Compound  Space group  Method  Remark  Maximum zone-center phonon frequency (no LO-TO splitting) [1/cm]
monoclinic AgTeO3  P21/m, #11  r²SCANh  without LO-TO splitting  794
monoclinic Li2Al2CrSbO8  Cm, #8  r²SCAN+U  without LO-TO splitting  838
tetragonal BaLa2ZnO5  I4/mcm, #140  r²SCAN  without LO-TO splitting  622
gadolinium aluminate perovskite  -  r²SCAN  without LO-TO splitting  746
orthorhombic BaMn2O4  Pbcm, #57  r²SCAN+U  without LO-TO splitting  703
orthorhombic BaYAgSe3  Cmcm, #63  r²SCANh  without LO-TO splitting  194
rhombohedral KNdO2  R-3m, #166  r²SCANh  without LO-TO splitting  454
HoTa3O9  P21/m  r²SCANh  without LO-TO splitting  976
Cu2BeGeS4  I-42m  HSE  without LO-TO splitting  559
orthorhombic Ca2Ga6O11  Pnnm, #58  PBE0  without LO-TO splitting  835
monoclinic AgCuMgSiS4  Pc, #7  r²SCAN  without LO-TO splitting  520
Pb2Ti3O8  C2/m  r²SCAN+rVV10  without LO-TO splitting  684